Calculated properties

At the r²SCAN+U shifted to the HSE06 gap level, MgMnO12P4 (C2/c) shows a refractive index at 589 nm (nearly perpendicular to the bc plane) of 1.59, a refractive index at 589 nm (along b) of 1.60 and a refractive index at 589 nm (at 10° from c) of 1.62. At the r²SCAN level, CaInMgSr (F-43m) shows a states at the Fermi level of 0.54 per eV per atom. According to r²SCAN+rVV10, AgBaBi (P-6m2) has a mean Bader basin volume (Ba) of 29.7 Å³, a mean Bader basin volume (Ag) of 28.8 Å³ and a mean Bader basin volume (Bi) of 40.9 Å³. According to r²SCAN, BST50 (BaSrTi2O6) (P4/mmm) has a mean electron effective mass of 0.71 m_e. At the r²SCAN+U level, Ga4MnO8 (C2/m) shows a shear modulus of 79.5 GPa, a Young's modulus of 206 GPa, a Poisson ratio of 0.29, a density of 5.43 g/cm³, a hydrostatic bulk modulus of 157 GPa and a universal anisotropy index of 0.79. According to r²SCAN, Ba9HIn4 (I4/m) has a states at the Fermi level per eV per atom of its element (Ba 5d) of 0.85, a states at the Fermi level per eV per atom of its element (In 5s) of 0.027, a states at the Fermi level per eV per atom of its element (In 5p) of 1.86 and a states at the Fermi level per eV per atom of its element (H 1s) of 0.015. At the HSE level, CsMo6Se7 (R-3) shows a calculated band gap of 0.00 eV. When it is measured, the band gap is 0 eV (a metal, no gap). According to r²SCAN+rVV10, C16H15F3N2S (P-1) has an electron mass (at 31° from the normal to the bc plane) of 11 m_e, an electron mass (at 25° from [1−1−1]) of 12 m_e and an electron mass (at 9° from [1−11]) of 20 m_e. According to r²SCAN+rVV10, Mo2S4Te2W (P3m1) has an interband ε2 (3 eV) of 12 and an interband ε2 (5 eV) of 13. At the r²SCAN+rVV10 level, Ac4S3Si (I4/mmm) shows an absorption of a small sphere in water (400 to 700 nm) of 22 μm²/μm³ and an absorption of a small sphere in water (700 to 1350 nm) of 18 μm²/μm³. According to r²SCAN+U shifted to the HSE06 gap, CeAsO3 (P21/m) has an onset of direct absorption at 1 per μm of 3.67 eV, a calculated onset above band gap of 0.14 eV, an onset of direct absorption at 10 per μm of 5.43 eV, a direct absorption at 589 nm of 0.00 per μm and an efficiency of an ideal solar cell 0.5 μm thick by direct absorption of 0.5 %. According to r²SCAN, MnNb (Pm-3m) has a states at the Fermi level of 0.30 per eV per atom. According to r²SCAN, Fe6Ga5 (C2/m) has a mean Bader basin volume (Fe) of 12.2 Å³ and a mean Bader basin volume (Ga) of 14.3 Å³. At the r²SCAN level, DyH2O4Tm (Pm) shows a nearest neighbours (O–H) of 0.96 Å, a nearest neighbours (Tm–O) of 2.22 Å and a nearest neighbours (Dy–O) of 2.26 Å. According to r²SCAN, Al2MgO16Si6 (P1) has a formation energy of -3.00 eV/atom. At the HSE level, Ti3Ni4As4 (I-42m) shows a calculated least direct gap of 1.31 eV and a calculated band gap with spin-orbit coupling of 1.07 eV.